DFT results

[transition-state theory on ωB97M-V//r2SCAN+rVV10] amorphous HfO2 with 6.7 OH/nm², reaction O-H* + ZnEt2 → O-ZnEt* + C2H6 (ZnEt2 = diethylzinc), supercell area 1.19 nm², p_gas = 10 Pa (remark: r2SCAN+rVV10 missed its lab check on sticking probabilities; one patch of a glass that a learned potential made): Arrhenius activation energy Ea with the adsorbed state as initial state, T = 250 °C = 0.73 eV, log10 of the forward rate constant from the adsorbed state (s⁻¹) at 250 °C = 5.0, log10 of the reverse rate constant in s⁻¹ at 250 °C = -5.1, log10 of the reaction probability at 250 °C = -2.6